Computed values

Formula  System  Method  Remark  Result
iodine loss from adsorbed TiI4 (TiI4* → TiI3* + I*) on the Si-terminated C54-TiSi2(111) slab carrying 8.8 preadsorbed CH3/nm²  surface cell area 1.36 nm²  RPBE//rev-vdW-DF2  the surface itself rearranges; the layer rearranges into a higher form than its reference, and a lower one may exist; may include a further rebuilding of the surface; the reactant is unbound in this method, so this means little  Ea from the adsorbed reactant 2.22 eV
amorphous In-Zn-O with In:Zn = 5:1  O atom (bonded to 4 In; 2.97 Å from the defect) at an O vacancy holding two H (charge 0; as two H on metals; the missing O was bonded to 3 In; nearest metals In at 1.8 Å, In at 2.2 Å, In at 2.3 Å, In at 3.1 Å and In at 3.3 Å)  DFT-r2SCAN  not checked against measurements; a learned potential made the glass; includes a lasting rearrangement of the glass; with the core hole its sign may differ  initial-state contribution to the O 1s binding energy shift from the average over O atoms in the defect-free film 0.11 eV; initial-state chemical shift of the O 1s XPS binding energy from the same atom's defect-free value -0.06 eV
tetragonal molybdenum monoboride  -  r²SCAN + SOC + Boltzmann transport  the same calculation in r2SCAN missed its lab check  phonon-limited electrical resistivity along a at 373 K 16.7 micro-ohm cm; phonon-limited electrical resistivity along c at 373 K 22.7 micro-ohm cm; ρph,avg at 373 K (average over directions) 18.3 micro-ohm cm
sphalerite zinc monoselenide  Li–H defect pair (Li_Zn–H_i), charge 0, C3v symmetry, atom: the defect's H, with 1 Se as neighbours  DFT-r2SCAN  the cell may be too small  single-atom spring constant k_max along the stiffest direction with all other atoms clamped 20.9 eV/Å²; on-site IFC (intermediate axis, other atoms fixed) 0.58 eV/Å²; smallest eigenvalue of the on-site force-constant matrix with all other atoms held fixed 0.58 eV/Å²; decrease in harmonic zero-point energy on replacing hydrogen with deuterium 57 meV
zinc-blende gallium monoarsenide  Ga–Mg defect pair (Ga_As–Mg_Ga), charge-state-specific ground-state geometry  DFT-HSE06  a charge isn't stable at this strain  thermodynamic transition level +3/0 above the valence band edge for -2% biaxial strain on (001), in the most stable defect orientation -0.112 eV; thermodynamic transition level +3/0 above the valence band edge for +2% biaxial strain on (001), in the most stable defect orientation -0.085 eV; Fermi level above EV at which the stable charge state changes between +3 and 0, for the lowest-energy defect orientation at -1% strain under uniaxial stress along [110] -0.049 eV; Fermi level above EV at which the stable charge state changes between +3 and 0, for the lowest-energy defect orientation at +1% strain under uniaxial stress along [110] -0.010 eV
amorphous In-Zn-O with In:Zn = 1:5  O atom (bonded to 1 In and 3 Zn; 3.47 Å from the defect) at an O vacancy (charge +2; the missing O was bonded to 3 In and 1 Zn; nearest metals In at 2.3 Å, In at 2.4 Å, In at 2.7 Å, Zn at 2.8 Å and Zn at 3.2 Å)  DFT-r2SCAN  not checked against measurements; a learned potential made the glass; without the cell's charged background, about 0.2 eV higher per unit of positive charge; with the core hole its sign may differ  initial-state contribution to the O 1s binding energy shift from the average over O atoms in the defect-free film 0.35 eV; initial-state chemical shift of the O 1s XPS binding energy from the same atom's defect-free value 0.27 eV
europium-doped HfO2 in the polar Pca2_1 phase, Eu on 18.8% of cation sites with compensating V_O on 4.69% of O sites  unstressed, one Hf26Eu6O61 special quasi-random structure, single-domain, long axis labelled 1, positive 3 along the polarization relative to the fluorite parent phase  r²SCAN+rVV10  not checked against measurements; the polar phase is strongly distorted; a more distorted form of the stress-free polar phase is lower  elastic stiffness coefficient c44 (Voigt notation) 70 GPa; elastic stiffness coefficient c55 (Voigt notation) 62 GPa; elastic stiffness coefficient c66 (Voigt notation) 70 GPa
Ta(CH3)(NH)(ads) on nitrogen-terminated ε-TaN(10-11)  -  rev-vdW-DF2  -  N–H bond length in the adsorbate 1.03 Å
low quartz (silicon(IV) oxide)  F–vacancy defect pair (F_O–V_O), total magnetic moment 0 μB for q = +3 and 1 μB for q = +2, metastable configuration at q = +3  DD-r²SCAN  one charge is never the lowest (negative U); the pair isn't bound at some charges; an unsure charge correction; such values missed their lab check  photon energy of vertical emission on electron capture at charge +3, if radiative 4.65 eV; vertical optical ionization energy, hole to the valence band, initial charge state +3 5.93 eV
hexagonal gallium mononitride  In–Li defect pair (In_Ga–Li_Ga), charge -1, spin 1/2, about Cs symmetry, nucleus: Ga with 4 N at 1.93 to 1.96 Å, 1.94 Å from the atom with the most spin, mean of 2 alike  PBEsol on HSE06 geometries  -  e²qQ/h for ⁶⁹Ga 13.6 MHz; net unpaired spin inside the atomic Voronoi polyhedron -0.001 electrons
V_Mo in the near-interface region of amorphous SiO2 on a MoS2 monolayer  monolayer MoS2 side of interface 2, 3.1 Å in, site with 6 S neighbours  HISS  one site in one model; includes a wider rearrangement of the stack; the carrier is trapped on other atoms nearby; not converged with the cell's size; the same calculation in HSE06 missed its lab check  (+1/0) charge transition level above the VBM of monolayer MoS2 0.22 eV; (0/-1) charge transition level above the VBM of monolayer MoS2 0.87 eV
N-adsorbed W(110) (θ = 10.6 N/nm², initially adsorbate-free surface)  0.85 nm² surface cell  RPBE//r²SCAN+rVV10  a rebuilt layer, which a real surface needn't reach; r2SCAN+rVV10 missed its lab check on level shifts  work function 4.45 eV; Φ(modified) − Φ(unmodified) -0.19 eV
aqueous [Mg(C2HO4)(H2O)4]⁺ ion  octahedral, singlet, ligand bound by 2 carboxyl O, protonated at carboxyl O; ligand, in any protonation state: oxalate  ωB97M-V/SMD//B3LYP-D4 with no outer waters  -  minimum WBI of the Mg–O bonds to the ligand's carboxyl donor atoms 0.08; maximum Mg–O(carboxyl) Wiberg bond index (WBI) 0.10; minimum Mg–water Wiberg bond order 0.09; maximum Mg–OH₂ Wiberg bond index 0.10
substitutional tin (Sn_Zn) near the interface in an amorphous Al2O3-on-InGaZn4O7 stack, both layers amorphous  1.4 Å deep in the a-InGaZn4O7 layer measured from interface 2, bonded to 4 O  DFT-r2SCAN  one site in one model; one charge is only metastable; the glass itself may hold the carrier; includes a wider rearrangement of the stack; not converged with the cell's size; the same calculation in HSE06 missed its lab check  (+2/+1) charge transition level above the VBM of amorphous InGaZn4O7 1.54 eV
adsorbed SiF3CH3 on Co/Si-terminated CoSi2(110)  -  optB88-vdW//rev-vdW-DF2  the same calculation in rev-vdW-DF2 missed its lab check  adsorption energy, with more negative values meaning stronger binding -0.39 eV; energy of formation from CH4(g), SiH4(g), HF(g) and H2(g) -4.41 eV
a free-standing (001) film of 6 cation layers cut from antipolar orthorhombic (Pbca) HfO2  indexed on a 10.0 × 5.2 × 5.0 Å cell, with 2 H2O taken up on each face per 52 Å² cell  r²SCAN+rVV10  not checked against measurements; the bare film is only metastable; sensitive to the arrangement of H  ionisation energy minus that of the adsorbate-free film (taken from the bulk valence band edge, mean of both sides) -0.56 eV